Within DFT (PBEsol), Ni₄CuSe₈ in F4̄3m is found to have a density of electronic states g(E) within roughly 0.4 eV on either side of the Fermi level of 0.601 states/eV per atom, a shear modulus (VRH average) of 18.68 GPa, an E_VRH of 51.10 GPa, an elastic stiffness c11 of 86.04 GPa, an elastic stiffness c12 of 53.79 GPa and an elastic stiffness c44 of 20.61 GPa.

Within vdW-DF3-opt1, Zn₄Ag₃ in I4/mmm is found to have a density of electronic states g(E) within roughly 0.4 eV on either side of the Fermi level of 0.240 states/eV per atom.

Within DFT-LDA, HfNbCoSi₂ in C2/m is found to have a density of electronic states g(E) within roughly 0.4 eV on either side of the Fermi level of 0.591 states/eV per atom.

Within DFT-LDA, W₃CrB₄ in P1 is found to have a density of electronic states g(E) within roughly 0.4 eV on either side of the Fermi level of 0.473 states/eV per atom.

CuPtF₆ in R3̄ was studied in r2SCAN+D3(BJ)-ATM, where its density of electronic states g(E) within roughly 0.4 eV on either side of the Fermi level equals 0.345 states/eV per atom, its degree of spin polarisation around E_F equals -99.91 % and its maximum site-projected spin moment equals 0.792 μ_B.

Within r2SCAN+rVV10, Hf₅AgSn₃ in P6₃/mcm is found to have a density of electronic states g(E) within roughly 0.4 eV on either side of the Fermi level of 0.638 states/eV per atom.

Within r2SCAN+SOC, Zr4Ga2BC in P2/m is found to have a density of electronic states g(E) within roughly 0.4 eV on either side of the Fermi level of 0.454 states/eV per atom.

The neutral point defect Pt_Zr in MgZr₂Pt₂ in P4/mbm (30-atom host supercell) was studied in r2SCAN+SOC, where its density of electronic states g(E) within roughly 0.4 eV on either side of the Fermi level equals 0.611 states/eV per atom.

Within r2SCAN meta-GGA, the neutral point defect V_Al (next to 9 Al, 2 Ca and 1 Rh) in CaRhAl₁₁ in P1̄ (26-atom host supercell) is found to have a density of electronic states g(E) within roughly 0.4 eV on either side of the Fermi level of 0.350 states/eV per atom.

Within r2SCAN meta-GGA, YCuIn₅ in P4/mmm is found to have a density of electronic states g(E) within roughly 0.4 eV on either side of the Fermi level of 0.394 states/eV per atom.

The point defect Pt_Rh in Ir₄Rh in C2/m (substitution level 1/6) was studied in r2SCAN meta-GGA, where its density of electronic states g(E) within roughly 0.4 eV on either side of the Fermi level equals 0.975 states/eV per atom.

Within AM05, Na substituting for Ag in FeAgCuO4 in C2/c (1 in 4) is found to have a density of electronic states g(E) within roughly 0.4 eV on either side of the Fermi level of 0.501 states/eV per atom, a degree of spin polarisation around E_F of -35.75 %, a total spin magnetic moment of the cell of 7.988 μ_B and a maximum site-projected spin moment of 1.942 μ_B.

Within r2SCAN+SOC, W substituting for Ti in NiAs-type TiSe in P63/mmc (1 in 18) is found to have a density of electronic states g(E) within roughly 0.4 eV on either side of the Fermi level of 0.675 states/eV per atom.

Within DFT-LDA, Zn₈S₃O₂SeTe₂ in Pmm2 is found to have a density of electronic states g(E) within roughly 0.4 eV on either side of the Fermi level of 0.118 states/eV per atom.

La₂AgF₈ in C2/m was studied in r2SCAN meta-GGA, where its density of electronic states g(E) within roughly 0.4 eV on either side of the Fermi level equals 0.248 states/eV per atom.

Within DFT (PBEsol), the point defect Ge_Al in Fe₃Ni₄Al in C2/m (substitution level 1/4) is found to have a density of electronic states g(E) within roughly 0.4 eV on either side of the Fermi level of 0.845 states/eV per atom, a degree of spin polarisation around E_F of -42.24 %, a total spin magnetic moment of the cell of 36.02 μ_B and a maximum site-projected spin moment of 2.525 μ_B.

The neutral point defect Ag_Al (site 1 of 2) in Ag₃Al₄ in R3 (28-atom host supercell) was studied in r2SCAN meta-GGA, where its density of electronic states g(E) within roughly 0.4 eV on either side of the Fermi level equals 0.315 states/eV per atom.

The neutral point defect V_Sn in Nb₅GaSn₂ in C2/c (32-atom host supercell) was studied in DFT (PBEsol), where its density of electronic states g(E) within roughly 0.4 eV on either side of the Fermi level equals 0.687 states/eV per atom.

Within r2SCAN meta-GGA, the point defect Sb_Se in 2Ha-TaSe₂ (25% Sb doping) is found to have a density of electronic states g(E) within roughly 0.4 eV on either side of the Fermi level of 0.574 states/eV per atom.

Within WC, the point defect Ag_Ni (site 4 of 4) in RuCo₇Ni₄ in P3m1 (25% Ag doping) is found to have a density of electronic states g(E) within roughly 0.4 eV on either side of the Fermi level of 1.057 states/eV per atom, a degree of spin polarisation around E_F of -45.47 %, a total spin magnetic moment of the cell of 12.82 μ_B and a maximum site-projected spin moment of 1.754 μ_B.

Within r2SCAN meta-GGA, the neutral point defect V_Pd (site 2 of 3) in La₂Pd₄InAl₃ in C222 (30-atom host supercell) is found to have a density of electronic states g(E) within roughly 0.4 eV on either side of the Fermi level of 0.584 states/eV per atom.

Within optB88-vdW, W substituting for Zr (next to 4 Au, 4 In and 4 Zr) in Zr3Au2In in P4/mmm (1 in 12) is found to have a density of electronic states g(E) within roughly 0.4 eV on either side of the Fermi level of 0.869 states/eV per atom.

MgY₂Pt₃Ge₄ in P4̄m2 was studied in MS-B86bl, where its density of electronic states g(E) within roughly 0.4 eV on either side of the Fermi level equals 0.333 states/eV per atom.

Within vdW-DF-C09, a neutral La interstitial in La3Te2S in P-3m1 (24-atom cell) is found to have a density of electronic states g(E) within roughly 0.4 eV on either side of the Fermi level of 0.603 states/eV per atom.

Within TPSS, a neutral Au interstitial in CaAu7 in Fm-3m (32-atom cell) is found to have a density of electronic states g(E) within roughly 0.4 eV on either side of the Fermi level of 0.294 states/eV per atom.

Within HSE06 hybrid DFT, the point defect In_Y (next to 2 B and 4 Se) in Y₅BSe₄ in I4/m (substitution level 1/15) is found to have a density of electronic states g(E) within roughly 0.4 eV on either side of the Fermi level of 0.321 states/eV per atom.

AuSn₄Sb in C2/c was studied in r2SCAN-L, where its density of electronic states g(E) within roughly 0.4 eV on either side of the Fermi level equals 0.481 states/eV per atom.

Within r2SCAN meta-GGA, the neutral point defect V_Sc (next to 12 Cu, 3 Pd and 1 Sc) in Sc₃PdCu₈ in P3m1 (36-atom host supercell) is found to have a density of electronic states g(E) within roughly 0.4 eV on either side of the Fermi level of 0.572 states/eV per atom.

CoPt2 in P-62m was studied in OFR2, where its density of electronic states g(E) within roughly 0.4 eV on either side of the Fermi level equals 1.088 states/eV per atom, its degree of spin polarisation around E_F equals -53.62 % and its maximum site-projected spin moment equals 2.100 μ_B.

The point defect As_Pd in A15 V₃Pd in Pm3̄n (25% As doping) was studied in DFT-LDA, where its density of electronic states g(E) within roughly 0.4 eV on either side of the Fermi level equals 1.067 states/eV per atom.

Within OFR2, Co₇Ni₂Cu in P3m1 is found to have a density of electronic states g(E) within roughly 0.4 eV on either side of the Fermi level of 0.840 states/eV per atom, a degree of spin polarisation around E_F of -62.13 % and a maximum site-projected spin moment of 1.708 μ_B.

Within optB88-vdW, Cr3Si-type Nb₃Pt is found to have a density of electronic states g(E) within roughly 0.4 eV on either side of the Fermi level of 1.131 states/eV per atom.